* zincblende indium antimonide, Pd_In: r²SCAN+rVV10 (remark: this charge state isn't settled) distance from the Pd atom to its nearest neighbour, Sb (charge -2) 2.58 Å, displacement of the Pd atom from the lattice site (charge -2) 0.05 Å